First-principles data

Compound & Theory & Result \\
\hline
a (10-14) grain boundary in Ru & PET-MAD (a learned potential) & boundary energy γ 1.54 J/m²; excess volume per unit grain boundary area 0.195 Å \\
Σ19 grain boundary in iridium with boundary plane (331) & r2SCAN & boundary energy γ 1.42 J/m²; excess volume per unit grain boundary area 0.322 Å; RA 0.6436 fΩ m² \\
a Σ9(114) grain boundary in Cu, second form & r2SCAN & boundary energy γ 0.773 J/m²; excess volume per unit grain boundary area 0.273 Å; RA 0.1016 fΩ m² \\
a Σ13(134) grain boundary in Rh & PET-MAD (a learned potential) & boundary energy γ 1.42 J/m²; excess volume per unit grain boundary area 0.323 Å \\